Simulation summary

Within DFT (PBEsol), IrNiGeSi (Pm, no. 6) (-2.25% equibiaxial strain in (001), other strain components zero) is found to have a density of electronic states g(E) within roughly 0.2 eV on either side of the Fermi level of 0.334 states/eV per atom, a strain energy of 21.42 meV per atom and an average in-plane normal stress (+ tensile, − compressive) of -11.49 GPa.

Sn2GeC (P-4m2, no. 115) (-1% biaxial strain parallel to (001)) was studied in r2SCAN meta-GGA (remark: doubtful), where its density of electronic states g(E) within roughly 0.2 eV on either side of the Fermi level equals 0.109 states/eV per atom.

Ru3Ir (Imm2, no. 44) (+1.6% biaxial strain parallel to (100)) was studied in DFT (PBE), where its density of electronic states g(E) within roughly 0.2 eV on either side of the Fermi level equals 0.881 states/eV per atom, its mean magnitude of the group velocity on the Fermi surface equals 5.536 10⁵ m/s, its strain energy equals 14.32 meV per atom and its average in-plane normal stress (+ tensile, − compressive) equals 10.28 GPa.

InGa3Te4 (P3m1, no. 156) (+2% equibiaxial strain in (0001), other strain components zero) was studied in DFT-LDA, where its density of electronic states g(E) within roughly 0.2 eV on either side of the Fermi level equals 0.020 states/eV per atom, its strain energy equals 6.812 meV per atom and its average in-plane normal stress (+ tensile, − compressive) equals 1.693 GPa.

SnGe3 (P3m1) (+1.6% biaxial strain in the (0001) plane, other dimensions held) was studied in PBEsol+SOC, where its density of electronic states g(E) within roughly 0.2 eV on either side of the Fermi level equals 0.095 states/eV per atom, its strain energy equals 5.771 meV per atom and its average in-plane normal stress (+ tensile, − compressive) equals 2.169 GPa.

Within PW91, AgCu2Au (P3m1) is found to have a density of electronic states g(E) within roughly 0.2 eV on either side of the Fermi level of 0.288 states/eV per atom and a mean magnitude of the group velocity on the Fermi surface of 11.26 10⁵ m/s.

Within TPSS, La2FeAlO6 (Fm-3m, no. 225) (remark: not the ground state) is found to have a density of electronic states g(E) within roughly 0.2 eV on either side of the Fermi level of 0.717 states/eV per atom, a spin polarization around the Fermi energy of -24.78 % and a maximum atom-resolved spin moment of 2.862 Bohr magnetons.

Within DFT (PBEsol), Co5Pt3Ni2 (P4/mmm, no. 123) is found to have a density of electronic states g(E) within roughly 0.2 eV on either side of the Fermi level of 1.310 states/eV per atom, a spin polarization around the Fermi energy of -71.09 % and a maximum atom-resolved spin moment of 1.785 Bohr magnetons.